Q: What does PBEsol on rescaled r²SCAN geometries give for a free-standing 1.16 nm thick (010) film of Cu3Al (space group Pmmn) (with the a axis shorter than b, 9 atomic layers, both faces Al/Cu-terminated) (remark: not checked against measurements)?
A: The formation energy per atom relative to the bulk compound at 0 K (chemical potential of excess atoms taken from aluminum metal) is 0.196 eV atom⁻¹ and the nominal-area surface energy γ (0 K, excess atoms at the chemical potential of bulk Al metal) is 1.52 J/m².

Task: estimate the r2SCAN result for a self-supporting film (orientation (11-20), thickness 0.42 nm) of Pd2Al3 (space group P-3m1) (2-atomic-layer-thick film) (remark: not checked against measurements).
Answer: energy per atom relative to the bulk crystal at 0 K 0.701 eV atom⁻¹ and effective surface energy γ_eff at 0 K (excess energy per nominal area) 1.49 J/m²

Q: What does RPBE on rescaled r²SCAN geometries give for a suspended 0.87 nm diameter [0001]-oriented nanowire of NbSi2 (space group P6222) (wire stoichiometry Nb9Si18, 27 atoms in the 1D unit cell) (remark: not checked against measurements; partly reconstructed from the ideal cut)?
A: The energy per atom relative to the bulk crystal at 0 K is 0.811 eV atom⁻¹ and the effective surface energy γ_eff at 0 K (excess energy per nominal area) is 1.91 J/m².

Task: estimate the r²SCAN on rescaled PBEsol geometries result for a self-supporting film (orientation (111), thickness 0.8 nm) of Ni (space group Fm-3m) (4-atomic-layer-thick film) (remark: not checked against measurements).
Answer: energy per atom relative to the bulk crystal at 0 K 0.347 eV atom⁻¹ and effective surface energy γ_eff at 0 K (excess energy per nominal area) 2.12 J/m²

Q: What does RPBE on rescaled r²SCAN geometries give for a self-supporting film (orientation (110), thickness 2.95 nm) of WSi2 (space group I4/mmm) (13-atomic-layer-thick film) (remark: not checked against measurements)?
A: The energy per atom relative to the bulk crystal at 0 K is 0.123 eV atom⁻¹ and the effective surface energy γ_eff at 0 K (excess energy per nominal area) is 2.13 J/m².

Q: What does RPBE on rescaled r²SCAN geometries give for a free-standing 0.42 nm thick (01-12) film of Pt2Al3 (space group P-3m1) (6 atomic layers) (remark: not checked against measurements)?
A: The energy per atom relative to the bulk crystal at 0 K is 0.615 eV atom⁻¹ and the effective surface energy γ_eff at 0 K (excess energy per nominal area) is 1.28 J/m².

Task: estimate the PBEsol on rescaled r²SCAN geometries result for a self-supporting film (orientation (101), thickness 1.76 nm) of Ta2Si (space group I4/mcm) (27-atomic-layer slab, Ta-terminated on both sides, unrelaxed spacing of 0.34 Å to the subsurface Si layer) (remark: not checked against measurements).
Answer: energy per atom relative to the bulk crystal at 0 K 0.322 eV atom⁻¹ and effective surface energy γ_eff at 0 K (excess energy per nominal area) 2.85 J/m²

Task: estimate the PBEsol on rescaled r²SCAN geometries result for a self-supporting film (orientation (010), thickness 0.74 nm) of Ni2Si (space group Pnma) (4-atomic-layer-thick film) (remark: not checked against measurements).
Answer: energy per atom relative to the bulk crystal at 0 K 0.410 eV atom⁻¹ and effective surface energy γ_eff at 0 K (excess energy per nominal area) 2.28 J/m²

Q: What does r2SCAN give for a suspended 1.02 nm diameter [100]-oriented nanowire of HfN (space group Fm-3m) (wire stoichiometry Hf16N16, 32 atoms in the 1D unit cell) (remark: not checked against measurements)?
A: The energy per atom relative to the bulk crystal at 0 K is 0.594 eV atom⁻¹ and the effective surface energy γ_eff at 0 K (excess energy per nominal area) is 2.11 J/m².

Task: estimate the RPBE on rescaled r²SCAN geometries result for a suspended 0.62 nm diameter [10-10]-oriented nanowire of Cu2Al3 (space group P-3m1) (wire stoichiometry Al9Cu6, 15 atoms in the 1D unit cell) (remark: not checked against measurements; run without spin, though it may be magnetic).
Answer: energy per atom relative to the bulk crystal at 0 K 0.712 eV atom⁻¹ and effective surface energy γ_eff at 0 K (excess energy per nominal area) 1.18 J/m²

Q: What does PBEsol on rescaled r²SCAN geometries give for a self-supporting film (orientation (111), thickness 1.73 nm) of AuAl2 (space group Fm-3m) (15-atomic-layer slab, Al-terminated on both sides, unrelaxed spacing of 0.87 Å to the subsurface Au layer) (remark: not checked against measurements)?
A: The energy per atom relative to the bulk crystal at 0 K is 0.157 eV atom⁻¹ and the effective surface energy γ_eff at 0 K (excess energy per nominal area) is 1.21 J/m².

Q: What does r2SCAN give for a suspended 0.66 nm diameter [2-1-10]-oriented nanowire of Ni2Al3 (space group P-3m1) (wire stoichiometry Al6Ni4, 10 atoms in the 1D unit cell) (remark: not checked against measurements)?
A: The energy per atom relative to the bulk crystal at 0 K is 1.137 eV atom⁻¹ and the effective surface energy γ_eff at 0 K (excess energy per nominal area) is 2.21 J/m².

Q: What does PBEsol on rescaled r²SCAN geometries give for a suspended 0.46 nm diameter [10-10]-oriented nanowire of Al3Ir (space group P63/mmc) (wire stoichiometry Al6Ir2, 8 atoms in the 1D unit cell) (remark: not checked against measurements; partly reconstructed from the ideal cut)?
A: The energy per atom relative to the bulk crystal at 0 K is 1.539 eV atom⁻¹ and the effective surface energy γ_eff at 0 K (excess energy per nominal area) is 1.85 J/m².

Q: What does RPBE on rescaled r²SCAN geometries give for a suspended 0.45 nm diameter [100]-oriented nanowire of TiSi2 (space group Cmcm) (wire stoichiometry TiSi3, 4 atoms in the 1D unit cell) (remark: not checked against measurements; partly reconstructed from the ideal cut)?
A: The energy per atom relative to the bulk crystal at 0 K (excess atoms referenced to diamond-structure Si) is 1.457 eV atom⁻¹ and the nominal-area surface energy γ (0 K, excess atoms at the chemical potential of bulk Si in the diamond structure) is 1.83 J/m².

Q: What does r²SCAN on rescaled PBEsol geometries give for a self-supporting film (orientation (10-10), thickness 1.7 nm) of Co (space group P63/mmc) (16 atomic planes, both surfaces ending in Co 0.71 Å above the adjacent plane as cut) (remark: not checked against measurements)?
A: The energy per atom relative to the bulk crystal at 0 K is 0.181 eV atom⁻¹ and the effective surface energy γ_eff at 0 K (excess energy per nominal area) is 2.34 J/m².

Task: estimate the r2SCAN result for a free-standing 0.42 nm diameter [110] nanowire of TaN (space group Fm-3m) (4 atoms per repeat, as Ta2N2) (remark: not checked against measurements; magnetic here, unlike the bulk, perhaps spuriously).
Answer: energy per atom relative to the bulk crystal at 0 K 1.637 eV atom⁻¹ and effective surface energy γ_eff at 0 K (excess energy per nominal area) 2.57 J/m²

Task: estimate the RPBE on rescaled r²SCAN geometries result for a free-standing 0.97 nm diameter [110] nanowire of OsSi (space group Pm-3m) (24 atoms per repeat, as Os12Si12) (remark: not checked against measurements).
Answer: energy per atom relative to the bulk crystal at 0 K 0.712 eV atom⁻¹ and effective surface energy γ_eff at 0 K (excess energy per nominal area) 2.13 J/m²

Q: What does RPBE on rescaled r²SCAN geometries give for a suspended 0.47 nm diameter [100]-oriented nanowire of Al3Hf (space group I4/mmm) (D0₂₂ structure, 4 atoms per repeat, Al3Hf) (remark: not checked against measurements)?
A: The energy per atom relative to the bulk crystal at 0 K is 1.672 eV atom⁻¹ and the effective surface energy γ_eff at 0 K (excess energy per nominal area) is 1.80 J/m².

Q: What does PBEsol on rescaled r²SCAN geometries give for a self-supporting film (orientation (001), thickness 3.66 nm) of Al3Zr (space group I4/mmm) (D0₂₃, 25 atomic layers, symmetric Al termination, cleaved 2.14 Å above the next Al–Zr plane) (remark: not checked against measurements)?
A: The formation energy per atom relative to the bulk compound at 0 K (chemical potential of excess atoms taken from aluminum metal) is 0.084 eV atom⁻¹ and the nominal-area surface energy γ (0 K, excess atoms at the chemical potential of bulk Al metal) is 1.43 J/m².

Q: What does PBEsol on rescaled r²SCAN geometries give for a free-standing 1.25 nm thick (101) film of IrSi (space group Pnma) (18 atomic layers, both faces Ir-terminated and cut 0.21 Å above the next Si layer) (remark: not checked against measurements)?
A: The energy per atom relative to the bulk crystal at 0 K is 0.358 eV atom⁻¹ and the effective surface energy γ_eff at 0 K (excess energy per nominal area) is 2.54 J/m².

Q: What does r2SCAN give for a suspended 0.48 nm diameter [001]-oriented nanowire of W2N (space group I41/amd) (wire stoichiometry W8N4, 12 atoms in the 1D unit cell) (remark: not checked against measurements; magnetic here, unlike the bulk, perhaps spuriously)?
A: The energy per atom relative to the bulk crystal at 0 K is 1.728 eV atom⁻¹ and the effective surface energy γ_eff at 0 K (excess energy per nominal area) is 2.77 J/m².

Q: What does PBEsol on rescaled r²SCAN geometries give for a free-standing 0.58 nm diameter [001] nanowire of Ru2Si (space group Pnma) (15 atoms per repeat, as Ru10Si5) (remark: not checked against measurements; partly reconstructed from the ideal cut)?
A: The energy per atom relative to the bulk crystal at 0 K is 1.579 eV atom⁻¹ and the effective surface energy γ_eff at 0 K (excess energy per nominal area) is 2.84 J/m².

Q: What does r2SCAN give for a self-supporting film (orientation (110), thickness 1.31 nm) of Ru2Al3 (space group I4/mmm) (6-atomic-layer-thick film) (remark: not checked against measurements)?
A: The energy per atom relative to the bulk crystal at 0 K is 0.289 eV atom⁻¹ and the effective surface energy γ_eff at 0 K (excess energy per nominal area) is 2.24 J/m².

Q: What does r2SCAN give for a suspended 0.77 nm diameter [10-10]-oriented nanowire of Re (space group P63/mmc) (15 atoms per period) (remark: not checked against measurements)?
A: The energy per atom relative to the bulk crystal at 0 K is 1.707 eV atom⁻¹ and the effective surface energy γ_eff at 0 K (excess energy per nominal area) is 3.57 J/m².

Task: estimate the RPBE on rescaled r²SCAN geometries result for a suspended 1.46 nm diameter [110]-oriented nanowire of PtAl2 (space group Fm-3m) (wire stoichiometry Al27Pt14, 41 atoms in the 1D unit cell) (remark: not checked against measurements).
Answer: formation energy per atom relative to the bulk compound at 0 K (chemical potential of excess atoms taken from platinum metal) 0.341 eV atom⁻¹ and nominal-area surface energy γ (0 K, excess atoms at the chemical potential of bulk Pt metal) 1.14 J/m²

Q: What does r2SCAN give for a self-supporting film (orientation (100), thickness 1.86 nm) of ScAl (space group Pm-3m) (11 atomic planes, top and bottom surfaces terminated by aluminum) (remark: not checked against measurements)?
A: The formation energy per atom relative to the bulk compound at 0 K (chemical potential of excess atoms taken from aluminum metal) is 0.158 eV atom⁻¹ and the nominal-area surface energy γ (0 K, excess atoms at the chemical potential of bulk Al metal) is 1.22 J/m².

Task: estimate the r2SCAN result for a suspended 1.49 nm diameter [10-10]-oriented nanowire of WC (space group P-6m2) (wire stoichiometry W42C42, 84 atoms in the 1D unit cell) (remark: not checked against measurements; magnetic here, unlike the bulk, perhaps spuriously).
Answer: energy per atom relative to the bulk crystal at 0 K 0.778 eV atom⁻¹ and effective surface energy γ_eff at 0 K (excess energy per nominal area) 4.43 J/m²

Q: What does r2SCAN give for a free-standing 0.46 nm diameter [0001] nanowire of Ta2N (space group P-3m1) (6 atoms per repeat, as Ta4N2) (remark: not checked against measurements; magnetic here, unlike the bulk, perhaps spuriously)?
A: The energy per atom relative to the bulk crystal at 0 K is 2.164 eV atom⁻¹ and the effective surface energy γ_eff at 0 K (excess energy per nominal area) is 2.96 J/m².

Task: estimate the RPBE on rescaled r²SCAN geometries result for a self-supporting film (orientation (110), thickness 1.69 nm) of Al2Sc (space group Fd-3m) (13 atomic planes, top and bottom surfaces terminated by aluminum) (remark: not checked against measurements).
Answer: formation energy per atom relative to the bulk compound at 0 K (chemical potential of excess atoms taken from aluminum metal) 0.165 eV atom⁻¹ and nominal-area surface energy γ (0 K, excess atoms at the chemical potential of bulk Al metal) 1.21 J/m²